Simulation summary

Within the mean of r2SCAN and BEEF-vdW, oxygen on Be(0001) at -4.9% strain (remark: the structure didn't stay intact) is found to have an adsorption energy of oxygen at a coverage of 1/4 ML of -3.51 eV, an oxygen adsorption energy for the coverage step from 1/4 to 1/2 ML of -2.71 eV, a differential O adsorption energy from 1/2 to 1 ML of 0.495 eV, a work function change at 1/4 ML of 0.41 eV, a ν⊥(O) at 1/4 ML of 553 cm⁻¹ and an energy cost of switching the first and second atomic layers with O on the surface of 0.00 eV per atom.
Within LDA (SIESTA, on a learned potential's structure, single-ζ), a 2-fold Ru(10-11) GB supercell with O_i at site 2 and O_Ru at the small-volume site is found to have a resistance-area product of 0.6759 fΩ m².